Calculated properties

At the vdW-DF-cx level, ScN (space group P63/mmc) shows a theoretical Eg of 0.37 eV. In experiments on ScN (Fm-3m), the band gap is 0.9 eV.
At the LDA (VWN) level, GeSi5 (space group Pmma) (-2.4% uniaxial deformation along [010]) (remark: doubtful: the k-points may have missed a band edge, or a crossing of bands) shows a theoretical Eg of 0.25 eV.
At the DFT (PBEsol) level, PbTlBr3 (space group Pm-3m) shows a theoretical Eg of 1.38 eV.
According to DFT (r2SCAN), SrFeNSe2 (space group P4/mmm) has a theoretical Eg of 0.00 eV.
At the PBE0 level, InGa3TeSe3 (space group P3m1) (+0.75% biaxial strain in the (0001) plane) shows a theoretical Eg of 1.64 eV.
At the DFT-LDA level, ordered Sn0.25Ge0.75 (space group P3m1) (+1% uniaxial deformation along [0001]) shows a theoretical Eg of 0.00 eV.
At the HSEsol level, cuprite Cu2O shows a theoretical Eg of 2.10 eV. When it is measured, the band gap is 2.0 eV (0 K).
At the HSE06@PBE level, InGaAl2N4 (space group Pm) shows a theoretical Eg of 2.88 eV.